{"compound": "clean ruthenium (0001) versus OH-terminated amorphous Ta2O5 (4.7 OH/nm²)", "system": "initial uptake of bis(ethylcyclopentadienyl)ruthenium after the inhibitor trimethoxy(propyl)silane (100 Pa; a layer with a one-molecule gap in each cell wherever it stays), precursor pressure of 10 Pa", "method": "transition-state theory on optB88-vdW//r2SCAN+rVV10 (no better than guessing on published processes)", "remark": "r2SCAN+rVV10 missed its lab check on sticking probabilities; first steps on ideal surfaces, not a film's selectivity; one patch of a glass that a learned potential made; the slab has a lower form; this approach missed its lab check on selectivity; uptake on Ta2O5 is rough", "log10 of the uptake rate on Ru(0001) over that on Ta2O5 (250 °C)": 12.5}